r2SCAN predicts that a (001) slab of HfMgN2 (space group I4_1/amd, no. 141) has a CBM depth below vacuum (semi-local functional) of 3.24 eV and an ionisation potential from a semi-local functional of 4.43 eV.

r2SCAN predicts that a (103) slab of Ni2MgSi2 (space group I4/mmm, no. 139) (no spin) has an E_vac − EF of 4.45 eV.

HSE06 predicts that Ru2BiO6 (space group P-31m, no. 162) (remark: the magnetic order is undecided) has a highest magnetic moment on any atom of 1.35 μB and a Js of 0.00 T.

the study of adsorption in HSE06+D4 (starting from r2SCAN's structures) gives a (102) slab of BeHgTe2 (space group I-42d, no. 122) a H adsorption energy (HSE06+D4) of 1.36 eV.